Computed values

crystal; case; theory; remark; ΔE_B(In 1s, initial state) with respect to the pristine-film In average [eV]; initial-state chemical shift of the In 1s XPS binding energy from the same atom's defect-free value [eV]
amorphous InZnO_x (In/Zn = 2/1); "In atom (bonded to 6 O; 3.37 Å from the defect) at interstitial H (charge -1; as H on metal; nearest metals In at 1.8 Å, In at 2.0 Å, Zn at 2.9 Å, Zn at 3.1 Å and In at 3.4 Å)"; r²SCAN; "not checked against measurements; a learned potential made the glass; usually not the lowest form at this charge; without the cell's charged background, about 0.2 eV higher per unit of positive charge; with the core hole its sign may differ"; 0.15; 0.06
a-InGaZnO (In:Ga:Zn = 4:2:3); "In atom (bonded to 6 O; 3.79 Å from the defect) at an O vacancy holding one H (charge -1; as H on metal; the missing O was bonded to 1 In, 1 Ga and 2 Zn; nearest metals Zn at 1.6 Å, Ga at 1.7 Å, Zn at 2.0 Å, In at 2.6 Å and Zn at 3.2 Å)"; r²SCAN; "not checked against measurements; a learned potential made the glass; it may ionize in a larger cell; metals trap two of the electrons, and in HSE06 such forms are almost never as stable as charge +1; without the cell's charged background, about 0.2 eV higher per unit of positive charge; with the core hole its sign may differ"; -0.10; 0.09
a-InGaZnO (In:Ga:Zn = 3:1:1); "In atom (bonded to 5 O; 3.60 Å from the defect) at an O vacancy holding two H (charge +2; as one H on metal and a hydroxyl; the missing O was bonded to 1 In and 2 Ga; nearest metals Ga at 1.9 Å, Ga at 2.2 Å, In at 2.8 Å, In at 3.4 Å and In at 3.5 Å)"; r²SCAN; "not checked against measurements; a learned potential made the glass; without the cell's charged background, about 0.2 eV higher per unit of positive charge; with the core hole its sign may differ"; -0.45; -0.07
amorphous In-Ga oxide (In:Ga = 2:1); "In atom (bonded to 6 O; 3.40 Å from the defect) at an O vacancy holding two H (charge +2; as one H on metal and a hydroxyl; the missing O was bonded to 2 In and 1 Ga; nearest metals Ga at 1.9 Å, In at 2.2 Å, In at 2.2 Å, In at 3.4 Å and In at 3.7 Å)"; r²SCAN; "not checked against measurements; a learned potential made the glass; without the cell's charged background, about 0.2 eV higher per unit of positive charge; with the core hole its sign may differ"; -0.22; -0.02
a-InGaZnO (In:Ga:Zn = 10:1:1); "In atom (bonded to 5 O; 3.57 Å from the defect) at interstitial H (charge +1; as a hydroxyl; nearest metals In at 2.5 Å, In at 2.6 Å, In at 2.6 Å, In at 2.8 Å and In at 3.1 Å)"; r²SCAN; "not checked against measurements; a learned potential made the glass; includes a lasting rearrangement of the glass; without the cell's charged background, about 0.2 eV higher per unit of positive charge; with the core hole its sign may differ"; -0.10; -0.07
a-InGaZnO (In:Ga:Zn = 2:1:3); "In atom (with a share of the trapped electrons; neighbours O at 2.06, 2.18 and 2.19 Å; nearest metal In at 2.74 Å; 4.54 Å from the defect) at interstitial H (charge -1; as a hydroxyl; nearest metals Zn at 2.4 Å, Zn at 2.5 Å, Ga at 2.5 Å, In at 2.8 Å and Ga at 3.0 Å)"; r²SCAN; "not checked against measurements; a learned potential made the glass; metals trap two of the electrons, and in HSE06 such forms are almost never as stable as charge +1; includes a lasting rearrangement of the glass; without the cell's charged background, about 0.2 eV higher per unit of positive charge; with the core hole its sign may differ"; 0.54; -0.20
amorphous InZnO_x (In/Zn = 5/1); "In atom (with a share of the trapped electrons; neighbours O at 2.10, 2.15, 2.19, 2.33 and 2.60 Å; nearest metal In at 3.10 Å; 1.85 Å from the defect) at an O vacancy (charge 0; the missing O was bonded to 3 In; nearest metals In at 1.7 Å, In at 1.8 Å, In at 2.1 Å, In at 3.5 Å and In at 3.8 Å)"; r²SCAN; "not checked against measurements; a learned potential made the glass; it may ionize in a larger cell; with the core hole its sign may differ"; 0.36; 0.45
a-InGaZnO (In:Ga:Zn = 2:1:2); "In atom (bonded to 5 O; 3.66 Å from the defect) at interstitial H (charge +1; as a hydroxyl; nearest metals Ga at 2.4 Å, Zn at 2.4 Å, Ga at 2.9 Å, Zn at 3.0 Å and In at 3.3 Å)"; r²SCAN; "not checked against measurements; a learned potential made the glass; without the cell's charged background, about 0.2 eV higher per unit of positive charge; with the core hole its sign may differ"; 0.38; 0.07
a-InGaZnO (In:Ga:Zn = 4:1:1); "In atom (with a share of the trapped electrons; neighbours O at 2.19, 2.21, 2.24, 2.30 and 2.42 Å; nearest metal In at 2.86 Å; 2.58 Å from the defect) at an O vacancy holding one H (charge -1; as H on metal; the missing O was bonded to 3 In; nearest metals In at 1.4 Å, In at 2.2 Å, In at 2.6 Å, In at 3.6 Å and Ga at 3.8 Å)"; r²SCAN; "not checked against measurements; a learned potential made the glass; metals trap two of the electrons, and in HSE06 such forms are almost never as stable as charge +1; includes a lasting rearrangement of the glass; without the cell's charged background, about 0.2 eV higher per unit of positive charge; with the core hole its sign may differ"; 0.27; 0.45
amorphous In-Ga oxide (In:Ga = 3:1); "In atom (bonded to 5 O; to 6 O without the defect; 2.45 Å from the defect) at an O vacancy holding one H (charge -1; as H on metal; the missing O was bonded to 3 In and 1 Ga; nearest metals Ga at 1.7 Å, In at 1.9 Å, In at 2.4 Å, In at 2.5 Å and In at 3.6 Å)"; r²SCAN; "not checked against measurements; a learned potential made the glass; it may ionize in a larger cell; metals trap two of the electrons, and in HSE06 such forms are almost never as stable as charge +1; without the cell's charged background, about 0.2 eV higher per unit of positive charge; with the core hole its sign may differ"; -0.25; 0.14
amorphous InZnO_x (In/Zn = 1/1); "In atom (bonded to 6 O; 3.78 Å from the defect) at an O vacancy (charge 0; the missing O was bonded to 1 In and 2 Zn; nearest metals In at 1.2 Å, Zn at 1.8 Å, Zn at 1.8 Å, In at 3.4 Å and Zn at 3.5 Å)"; r²SCAN; "not checked against measurements; a learned potential made the glass; with the core hole its sign may differ"; -0.07; -0.28
amorphous In-Ga-Zn oxide (In:Ga:Zn = 3:1:2); "In atom (bonded to 6 O; 3.53 Å from the defect) at an O vacancy with one H 2.8 Å away (charge -1; as H on metal; the missing O was bonded to 1 In, 1 Ga and 2 Zn; the metals nearest to the vacant site are Ga at 1.5 Å, In at 1.8 Å, Zn at 2.7 Å, Zn at 2.9 Å and Zn at 3.0 Å)"; r²SCAN; "not checked against measurements; a learned potential made the glass; it may ionize in a larger cell; metals trap two of the electrons, and in HSE06 such forms are almost never as stable as charge +1; without the cell's charged background, about 0.2 eV higher per unit of positive charge; with the core hole its sign may differ"; -0.02; 0.03
amorphous In₂O₃ (a-In₂O₃); "In atom (bonded to 5 O; 3.35 Å from the defect) at an O vacancy (charge +2; the missing O was bonded to 3 In; nearest metals In at 2.1 Å, In at 2.2 Å, In at 2.4 Å, In at 2.8 Å and In at 3.3 Å)"; r²SCAN; "not checked against measurements; a learned potential made the glass; without the cell's charged background, about 0.2 eV higher per unit of positive charge; with the core hole its sign may differ"; 0.08; 0.03
amorphous InGaO_x (In/Ga = 1/2); "In atom (bonded to 6 O; 3.65 Å from the defect) at interstitial H (charge +1; as a hydroxyl; nearest metals Ga at 2.4 Å, Ga at 2.4 Å, Ga at 3.0 Å, Ga at 3.1 Å and In at 3.4 Å)"; r²SCAN; "not checked against measurements; a learned potential made the glass; without the cell's charged background, about 0.2 eV higher per unit of positive charge; with the core hole its sign may differ"; -0.42; 0.03
amorphous InGaO_x (In/Ga = 1/5); "In atom (bonded to 4 O and 1 H; to 4 O without the defect; 1.92 Å from the defect) at an O vacancy with one H 2.8 Å away (charge -1; as H on metal; the missing O was bonded to 3 Ga; the metals nearest to the vacant site are Ga at 1.5 Å, Ga at 1.7 Å, Ga at 2.2 Å, Ga at 3.2 Å and Ga at 3.3 Å)"; r²SCAN; "not checked against measurements; a learned potential made the glass; metals trap two of the electrons, and in HSE06 such forms are almost never as stable as charge +1; without the cell's charged background, about 0.2 eV higher per unit of positive charge; with the core hole its sign may differ"; 0.19; -0.02
a-InGaZnO (In:Ga:Zn = 2:3:1); "In atom (neighbours O at 2.06, 2.07, 2.07, 2.09 and 2.43 Å; nearest metal Ga at 2.94 Å; 2.76 Å from the defect) at interstitial H (charge +1; as a hydroxyl; nearest metals In at 2.5 Å, In at 2.6 Å, In at 2.8 Å, In at 2.9 Å and Ga at 3.1 Å)"; r²SCAN; "not checked against measurements; a learned potential made the glass; without the cell's charged background, about 0.2 eV higher per unit of positive charge; with the core hole its sign may differ"; 0.10; 0.43